First-principles data

Ni2AgCuIn2 (space group No. 156) by DFT (PBEsol) → density of states within about 0.2 eV of the Fermi energy 0.470 states/eV per atom
TiTa4Mo (space group No. 216) by DFT (PBEsol) → density of states within about 0.2 eV of the Fermi energy 1.267 states/eV per atom, arithmetic mean of the Voigt and Reuss shear moduli 54.96 GPa, isotropic Young's modulus in the Voigt–Reuss–Hill (VRH) scheme 150.2 GPa, second-order elastic constant C11 259.1 GPa, second-order elastic constant C12 152.6 GPa, second-order elastic constant C44 56.13 GPa
Au4Ag4Ge (space group I4/mmm) by DFT (LDA) → density of states within about 0.2 eV of the Fermi energy 0.303 states/eV per atom
NiAu3InBi (space group No. 156) by DFT (LDA) → density of states within about 0.2 eV of the Fermi energy 0.376 states/eV per atom
Sc2Ir3Pb2 (space group No. 160) by v2-sregTM → density of states within about 0.2 eV of the Fermi energy 0.344 states/eV per atom
NbMoS4, two-dimensional structure, biaxial strain ε∥ = +2% by DFT (r2SCAN) → density of states within about 0.2 eV of the Fermi energy 0.402 states/eV per atom, E(ε) − E(0) 11.52 meV/atom, average in-plane stress (tensile positive) 2.987 N/m
Mo2TiSe3Te3 (space group Cm) by rev-vdW-DF2 → density of states within about 0.2 eV of the Fermi energy 0.341 states/eV per atom
B2 iron monosilicide, (111) plane strained biaxially by +1.5%, remaining dimensions unchanged by r2SCAN+rVV10 (remark: doubtful: the k-mesh, or the interpolation on it, may be too coarse) → density of states within about 0.2 eV of the Fermi energy 0.259 states/eV per atom, mean carrier speed at the Fermi energy 1.574 10⁵ m/s
Ti2CSb (space group P63/mmc) by AM05 → density of states within about 0.2 eV of the Fermi energy 0.660 states/eV per atom
W2Ru5Ir (space group No. 38) by r2SCAN+rVV10 → density of states within about 0.2 eV of the Fermi energy 0.804 states/eV per atom
WMo2Te6 (space group No. 12), ε_biax = +2.4% in the (001) plane by optB88-vdW (remark: doubtful: the average over energy may be far from the value at the Fermi level itself, and can even change the other way) → density of states within about 0.2 eV of the Fermi energy 0.590 states/eV per atom
CdGa2 (space group No. 139) by BEEF-vdW → density of states within about 0.2 eV of the Fermi energy 0.445 states/eV per atom, mean carrier speed at the Fermi energy 11.28 10⁵ m/s
Ag7Si2 (space group P-3m1) by BEEF-vdW → density of states within about 0.2 eV of the Fermi energy 0.279 states/eV per atom
Sr3Ga (space group P4/mmm) by r2SCAN+D3(BJ) → density of states within about 0.2 eV of the Fermi energy 0.858 states/eV per atom
MoAu5 (space group No. 189) by DFT (PBEsol) → density of states within about 0.2 eV of the Fermi energy 0.514 states/eV per atom, spin polarisation in the vicinity of the Fermi level 15.90 %, maximum local spin moment 0.687 Bohr magnetons
LiNi2 (space group No. 227) by DFT (PBEsol) → density of states within about 0.2 eV of the Fermi energy 0.807 states/eV per atom, arithmetic mean of the Voigt and Reuss shear moduli 68.77 GPa, isotropic Young's modulus in the Voigt–Reuss–Hill (VRH) scheme 172.9 GPa, second-order elastic constant C11 188.4 GPa, second-order elastic constant C12 83.99 GPa, second-order elastic constant C44 82.68 GPa